First-principles data

VMoCoAgZnSi (space group P1) by r²SCAN -> mass per unit volume 8.41 g/cm^3, energy above the convex hull of competing phases 98 meV atom⁻¹, atomization energy per atom 4.23 eV atom⁻¹, density of states at the Fermi energy 0.49 per eV per atom
Hf$_2$GeO$_6$ (space group Pbcn, #60) by r²SCAN -> mass per unit volume 8.82 g/cm^3, energy above the convex hull of competing phases 52 meV atom⁻¹, atomization energy per atom 6.84 eV atom⁻¹